Compound  Space group  System  Method  Remark  Result
TiNbO4  #119  neutral niobium vacancy (VNb), 30-atom cell  PBE  -  net spin moment of the cell 0.001 μB; largest spin moment on one atom 0.000 μB
Al3BN4  #36  neutral boron vacancy (VB), 32-atom cell  r²SCAN  -  net spin moment of the cell 3 μB; largest spin moment on one atom 0.440 μB
zinc-blende GaP  F-43m  neutral Ga vacancy, 32-atom cell  PBEsol  doubtful: the moment doesn't fit the electron count, so bands are partly filled on this k-mesh  net spin moment of the cell 1.889 μB; largest spin moment on one atom 0.166 μB
Ge2Y2Te5  #164  neutral yttrium interstitial (Y_i), 36-atom cell  WC  doubtful  net spin moment of the cell 0.000 μB; largest spin moment on one atom 0.000 μB
MgCNi3  Pm-3m  neutral Ni-on-Mg antisite, 35-atom cell  PBE  -  net spin moment of the cell 0.999 μB; largest spin moment on one atom 0.489 μB
Mo2SSeTe2  P3m1  Fe substituting for Mo (next to 6 Te), 1 in 8  vdW-DF-C09  -  net spin moment of the cell 2 μB; largest spin moment on one atom 1.998 μB
PtTe2  -  P substituting for Te in a sheet, 12.5% P  LDA  doubtful  net spin moment of the cell 0.066 μB; largest spin moment on one atom 0.018 μB
Hf2ZrTiO8  I-4  neutral Ti vacancy, 48-atom cell  r²SCAN  -  net spin moment of the cell 4 μB; largest spin moment on one atom 0.751 μB
HfWTi2O8  #35  indium substitutional on titanium (InTi) (site 2 of 2), 1 in 4  PBEsol  -  net spin moment of the cell 0.627 μB
Ge3Si3N8  P-6  Sb substituting for Ge, 1 in 6  r2SCAN+D3(BJ)  doubtful  net spin moment of the cell 0.336 μB; largest spin moment on one atom 0.068 μB
Hf2N2S  #164  vanadium substitutional on hafnium, 1 in 12  r²SCAN  -  net spin moment of the cell 1.004 μB; largest spin moment on one atom 1.048 μB
In4AlGaP4As2  P2  Sn substituting for As, 1 in 4  HSE03  doubtful  net spin moment of the cell 1 μB
silicon(IV) selenide  #15  iron substitutional on silicon (FeSi), 1 in 12  PBE+D3(BJ)  -  net spin moment of the cell 3.998 μB; largest spin moment on one atom 2.968 μB
YAlO3  R-3c  Cd substituting for Al, 12.5% Cd  PBE  -  net spin moment of the cell 1 μB; largest spin moment on one atom 0.109 μB
Ga3V3N8  #6  neutral vanadium vacancy (Vac_V) (site 1 of 3), 28-atom cell  revPBE  -  net spin moment of the cell 0.959 μB; largest spin moment on one atom 0.365 μB
CdZn2Te3  P63mc  Al substituting for Zn (site 1 of 2), 1 in 12  PBEsol  doubtful  net spin moment of the cell 0.109 μB; largest spin moment on one atom 0.021 μB